Calculated properties

fluorinated monoclinic HfO<sub>2</sub>(-111) surface with 18.3 F atoms per nm², one impact of a neutral 25 eV Kr atom, normal incidence, aimed 0.1 Å from the highest Hf atom, on a line passing 0.54 Å from an F 1.8 Å above the top and 0.10 Å from an Hf at the top, slab at 0 K | r²SCAN molecular dynamics (remark: one trajectory, not a mean) | max. Kr depth relative to the highest host atom (positive below, negative above): -1.64 Å | projectile–F d<sub>min</sub> over the whole run: 1.79 Å | projectile–Hf d<sub>min</sub> over the whole run: 2.08 Å | projectile–O d<sub>min</sub> over the whole run: 2.35 Å | maximum recoil energy of any O target atom: 0.64 eV | maximum recoil energy of any Hf target atom: 4.26 eV
bare silicon (100) with p(2×2) dimer buckling, one impact of a neutral 25 eV Kr atom, perpendicular impact, aimed 1.79 Å laterally from a surface Si atom at the very top and 0.84 Å from a deeper Si atom 1.4 Å beneath the top, 0 K slab | r²SCAN molecular dynamics (remark: one trajectory, not a mean) | max. Kr depth relative to the highest host atom (positive below, negative above): 1.96 Å | projectile–Si d<sub>min</sub> over the whole run: 2.00 Å | maximum recoil energy of any Si target atom: 2.81 eV